{"compound": "CrCdO6I", "space_group": "No. 149", "method": "PBEsol", "remark": "not the ground state; without LO-TO splitting", "ω_max(Γ) [cm^-1]": 643}
{"compound": "SrNiH6", "space_group": "R-3m", "method": "MACE-MPA-0+D3(BJ) (machine-learned potential)", "remark": "without LO-TO splitting", "ω_max(Γ) [cm^-1]": 1884}
{"compound": "Al2SSe2", "space_group": "No. 44", "method": "PET-OMAD-S+D3(BJ) (machine-learned potential)", "remark": "without LO-TO splitting", "ω_max(Γ) [cm^-1]": 488}
{"compound": "Co5Ag3", "space_group": "No. 44", "method": "PBEsol", "remark": "without LO-TO splitting", "ω_max(Γ) [cm^-1]": 273}